Simulation summary

Q: What does r²SCAN give for CeOs2B2 (Fddd)?
A: The electrons per atom (filled shells, Ce 5d) is 2.1, the band centre from the Fermi level (filled shells, Ce 5d) is -2.97 eV, the electrons per atom (filled shells, Ce 4f) is 1.1, the band centre from the Fermi level (filled shells, Ce 4f) is -0.69 eV, the electrons per atom (filled shells, Os 5d) is 6.9 and the band centre from the Fermi level (filled shells, Os 5d) is -3.13 eV.

Q: What does r²SCAN+rVV10 give for La4AuSe3 (P2/c)?
A: The electrons per atom (filled shells, Se 4p) is 4.4 and the band centre from the Fermi level (filled shells, Se 4p) is -4.20 eV.

Task: estimate the r²SCAN result for Cu6GaGe (P-6m2).
Answer: electrons per atom (filled shells, Cu 3d) 9.7, band centre from the Fermi level (filled shells, Cu 3d) -3.40 eV, electrons per atom (filled shells, Ga 4s) 1.4, band centre from the Fermi level (filled shells, Ga 4s) -7.22 eV, electrons per atom (filled shells, Ga 4p) 2.9 and band centre from the Fermi level (filled shells, Ga 4p) -3.95 eV

Q: What does r²SCAN give for RbMgSn (C2/m)?
A: The electrons per atom (filled shells, Rb 4p) is 6.0, the band centre from the valence band top (filled shells, Rb 4p) is -12.83 eV, the electrons per atom (filled shells, Sn 5s) is 1.7, the band centre from the valence band top (filled shells, Sn 5s) is -6.91 eV, the electrons per atom (filled shells, Sn 5p) is 3.9 and the band centre from the valence band top (filled shells, Sn 5p) is -1.53 eV.

Q: What does r²SCAN+rVV10 give for Na4Ce3PaSe8 (R-3m)?
A: The electrons per atom (filled shells, Ce 5d) is 1.8, the electrons per atom (filled shells, Ce 4f) is 1.2, the band centre from the Fermi level (filled shells, Ce 4f) is -0.98 eV, the electrons per atom (filled shells, Pa 6d) is 2.2, the electrons per atom (filled shells, Pa 5f) is 1.9 and the band centre from the Fermi level (filled shells, Pa 5f) is -1.04 eV.

Task: estimate the r²SCAN result for K3OsO4(OH)2 (P21/m).
Answer: electrons per atom (filled shells, H 1s) 0.3 and band centre from the valence band top (filled shells, H 1s) -6.29 eV

Task: estimate the r²SCAN result for ScV2Ru5B2 (Cmmm).
Answer: electrons per atom (filled shells, B 2p) 2.5 and band centre from the Fermi level (filled shells, B 2p) -4.23 eV

Q: What does r²SCAN give for LaRh2GaSi (P4/nmm)?
A: The electrons per atom (filled shells, Ga 4s) is 1.1, the band centre from the Fermi level (filled shells, Ga 4s) is -6.74 eV, the electrons per atom (filled shells, Ga 4p) is 2.0, the band centre from the Fermi level (filled shells, Ga 4p) is -3.34 eV, the electrons per atom (filled shells, Si 3p) is 2.7 and the band centre from the Fermi level (filled shells, Si 3p) is -3.72 eV.

Q: What does r²SCAN give for Pd2CuAl (I4/mmm)?
A: The electrons per atom (filled shells, Pd 4d) is 9.4, the band centre from the Fermi level (filled shells, Pd 4d) is -3.66 eV, the electrons per atom (filled shells, Cu 3d) is 9.8, the band centre from the Fermi level (filled shells, Cu 3d) is -2.68 eV, the electrons per atom (filled shells, Al 3p) is 2.2 and the band centre from the Fermi level (filled shells, Al 3p) is -4.09 eV.

Q: What does r²SCAN give for ordered ScSe0.5S0.5 (R3m)?
A: The electrons per atom (filled shells, Sc 3d) is 2.0, the band centre from the Fermi level (filled shells, Sc 3d) is -3.30 eV, the electrons per atom (filled shells, Se 4p) is 4.7, the band centre from the Fermi level (filled shells, Se 4p) is -4.63 eV, the electrons per atom (filled shells, S 3p) is 4.7 and the band centre from the Fermi level (filled shells, S 3p) is -5.81 eV.

Q: What does r²SCAN give for Sr2PdAuAs2 (P-6m2)?
A: The electrons per atom (filled shells, Pd 4d) is 9.5, the band centre from the Fermi level (filled shells, Pd 4d) is -2.64 eV, the electrons per atom (filled shells, Au 5d) is 9.7, the band centre from the Fermi level (filled shells, Au 5d) is -4.86 eV, the electrons per atom (filled shells, As 4s) is 1.7 and the band centre from the Fermi level (filled shells, As 4s) is -10.84 eV.

Task: estimate the r²SCAN+U result for CrHfVO6 (P42nm).
Answer: electrons per atom (filled shells, Cr 3d) 4.0, band centre from the valence band top (filled shells, Cr 3d) -2.43 eV, electrons per atom (filled shells, Hf 5d) 1.6, band centre from the valence band top (filled shells, Hf 5d) -4.27 eV, electrons per atom (filled shells, V 3d) 2.8 and band centre from the valence band top (filled shells, V 3d) -4.51 eV

Task: estimate the r²SCAN result for SrRu2Al10 (Cmcm).
Answer: electrons per atom (filled shells, Ru 4d) 7.7, band centre from the Fermi level (filled shells, Ru 4d) -2.52 eV, electrons per atom (filled shells, Al 3p) 2.2 and band centre from the Fermi level (filled shells, Al 3p) -3.71 eV

Q: What does r²SCAN+rVV10 give for BiClF2 (Cmcm)?
A: The electrons per atom (filled shells, Bi 6s) is 1.9, the band centre from the valence band top (filled shells, Bi 6s) is -7.89 eV, the electrons per atom (filled shells, Bi 6p) is 1.1, the band centre from the valence band top (filled shells, Bi 6p) is -3.83 eV, the electrons per atom (filled shells, Cl 3p) is 5.4 and the band centre from the valence band top (filled shells, Cl 3p) is -1.18 eV.

Q: What does r²SCAN give for Ca4Mg4O(PO4)4F3 (C2)?
A: The electrons per atom (filled shells, P 3p) is 1.0, the band centre from the valence band top (filled shells, P 3p) is -4.59 eV, the electrons per atom (filled shells, O 2p) is 5.2, the band centre from the valence band top (filled shells, O 2p) is -2.22 eV, the electrons per atom (filled shells, F 2p) is 5.8 and the band centre from the valence band top (filled shells, F 2p) is -3.50 eV.

Task: estimate the r²SCAN result for Y3Co2Ge3 (Cmcm).
Answer: electrons per atom (filled shells, Y 4d) 2.1, band centre from the Fermi level (filled shells, Y 4d) -2.33 eV, electrons per atom (filled shells, Co 3d) 7.9, band centre from the Fermi level (filled shells, Co 3d) -1.93 eV, electrons per atom (filled shells, Ge 4s) 1.4 and band centre from the Fermi level (filled shells, Ge 4s) -8.87 eV

Task: estimate the r²SCAN result for Zr3NiP2 (Pnma).
Answer: electrons per atom (filled shells, Zr 4d) 3.2, band centre from the Fermi level (filled shells, Zr 4d) -2.38 eV, electrons per atom (filled shells, Ni 3d) 8.8, band centre from the Fermi level (filled shells, Ni 3d) -2.68 eV, electrons per atom (filled shells, P 3p) 3.8 and band centre from the Fermi level (filled shells, P 3p) -4.43 eV

Q: What does r²SCAN give for LaTiIr2Ga (I-4m2)?
A: The electrons per atom (filled shells, Ir 5d) is 8.0, the band centre from the Fermi level (filled shells, Ir 5d) is -3.06 eV, the electrons per atom (filled shells, Ga 4s) is 1.2, the band centre from the Fermi level (filled shells, Ga 4s) is -7.32 eV, the electrons per atom (filled shells, Ga 4p) is 2.2 and the band centre from the Fermi level (filled shells, Ga 4p) is -3.55 eV.

Q: What does r²SCAN+rVV10 give for ordered SnSe0.5S0.5 (R-3m)?
A: The electrons per atom (filled shells, Sn 5s) is 1.9, the band centre from the Fermi level (filled shells, Sn 5s) is -6.36 eV, the electrons per atom (filled shells, Sn 5p) is 1.7, the electrons per atom (filled shells, Se 4p) is 4.5, the band centre from the Fermi level (filled shells, Se 4p) is -3.72 eV and the electrons per atom (filled shells, S 3p) is 4.6.

Q: What does r²SCAN give for CaHf2N3 (P63/mmc)?
A: The electrons per atom (filled shells, Hf 5d) is 2.2, the band centre from the Fermi level (filled shells, Hf 5d) is -4.82 eV, the electrons per atom (filled shells, N 2p) is 4.3 and the band centre from the Fermi level (filled shells, N 2p) is -4.68 eV.

Q: What does r²SCAN give for AgScSe2 (P212121)?
A: The electrons per atom (filled shells, Ag 4d) is 9.8, the band centre from the valence band top (filled shells, Ag 4d) is -3.76 eV, the electrons per atom (filled shells, Sc 3d) is 1.6, the electrons per atom (filled shells, Se 4p) is 4.8 and the band centre from the valence band top (filled shells, Se 4p) is -2.98 eV.

Task: estimate the r²SCAN result for Ba2Pd3In5 (Ibam).
Answer: electrons per atom (filled shells, Ba 5p) 6.0, band centre from the Fermi level (filled shells, Ba 5p) -13.69 eV, electrons per atom (filled shells, Pd 4d) 9.4, band centre from the Fermi level (filled shells, Pd 4d) -2.88 eV, electrons per atom (filled shells, In 5s) 1.3 and band centre from the Fermi level (filled shells, In 5s) -5.43 eV

Q: What does r²SCAN+U give for BaMgNiF7 (P21/c)?
A: The electrons per atom (filled shells, Ba 5p) is 6.0, the band centre from the valence band top (filled shells, Ba 5p) is -8.95 eV, the electrons per atom (filled shells, Ni 3d) is 7.9, the band centre from the valence band top (filled shells, Ni 3d) is -3.11 eV, the electrons per atom (filled shells, F 2p) is 5.7 and the band centre from the valence band top (filled shells, F 2p) is -2.30 eV.

Q: What does r²SCAN+rVV10 give for CsLiTcBr6 (P312)?
A: The electrons per atom (filled shells, Cs 5p) is 6.0, the band centre from the valence band top (filled shells, Cs 5p) is -6.98 eV, the electrons per atom (filled shells, Tc 4d) is 5.3, the band centre from the valence band top (filled shells, Tc 4d) is -2.61 eV, the electrons per atom (filled shells, Br 4p) is 5.4 and the band centre from the valence band top (filled shells, Br 4p) is -1.58 eV.

Task: estimate the r²SCAN+rVV10 result for Cs2SrCd2Te4 (C2/m).
Answer: electrons per atom (filled shells, Te 5p) 5.2 and band centre from the valence band top (filled shells, Te 5p) -1.45 eV

Task: estimate the r²SCAN result for Rb3KBi2O5 (Cm).
Answer: electrons per atom (filled shells, Bi 6p) 1.7, band centre from the valence band top (filled shells, Bi 6p) -2.45 eV, electrons per atom (filled shells, O 2p) 5.1 and band centre from the valence band top (filled shells, O 2p) -1.24 eV

Task: estimate the r²SCAN result for Y2Au3ZnAl4 (P-4m2).
Answer: electrons per atom (filled shells, Y 4d) 2.1, band centre from the Fermi level (filled shells, Y 4d) -2.21 eV, electrons per atom (filled shells, Au 5d) 9.5, band centre from the Fermi level (filled shells, Au 5d) -5.71 eV, electrons per atom (filled shells, Zn 3d) 9.9 and band centre from the Fermi level (filled shells, Zn 3d) -7.65 eV

Task: estimate the r²SCAN result for BaY2Pt9 (R-3m).
Answer: electrons per atom (filled shells, Ba 5p) 6.0, band centre from the Fermi level (filled shells, Ba 5p) -12.85 eV, electrons per atom (filled shells, Y 4d) 2.0, band centre from the Fermi level (filled shells, Y 4d) -3.37 eV, electrons per atom (filled shells, Pt 5d) 9.0 and band centre from the Fermi level (filled shells, Pt 5d) -3.35 eV

Task: estimate the r²SCAN result for HfFeB3 (Cmcm).
Answer: electrons per atom (filled shells, Hf 5d) 3.1, band centre from the Fermi level (filled shells, Hf 5d) -4.21 eV, electrons per atom (filled shells, Fe 3d) 6.7, band centre from the Fermi level (filled shells, Fe 3d) -2.60 eV, electrons per atom (filled shells, B 2p) 2.6 and band centre from the Fermi level (filled shells, B 2p) -4.86 eV

Task: estimate the r²SCAN result for Zr6CoIn2 (P-62m).
Answer: electrons per atom (filled shells, In 5p) 2.5 and band centre from the Fermi level (filled shells, In 5p) -2.06 eV

Task: estimate the r²SCAN result for defect chalcopyrite MnGa2Se4.
Answer: electrons per atom (filled shells, Mn 3d) 5.3, band centre from the valence band top (filled shells, Mn 3d) -2.62 eV, electrons per atom (filled shells, Ga 4s) 1.0, band centre from the valence band top (filled shells, Ga 4s) -7.11 eV, electrons per atom (filled shells, Ga 4p) 1.7 and electrons per atom (filled shells, Se 4p) 4.6

Task: estimate the r²SCAN result for LaPd2Au (R-3m).
Answer: electrons per atom (filled shells, La 5d) 1.9, band centre from the Fermi level (filled shells, La 5d) -2.81 eV, electrons per atom (filled shells, La 4f) 0.2, band centre from the Fermi level (filled shells, La 4f) -2.51 eV, electrons per atom (filled shells, Pd 4d) 9.3 and band centre from the Fermi level (filled shells, Pd 4d) -2.87 eV